Computed values

Crystal & Space group & Theory & Theoretical direct gap E$_g$,dir [eV] & experimental value \\
\hline
Li2PdO2 & Immm & PW91 & 1.705 & - \\
cuprite-type Ag2O & Pn-3m & GW (G₀W₀@LDA) & 1.089 & band gap = 1.46 eV \\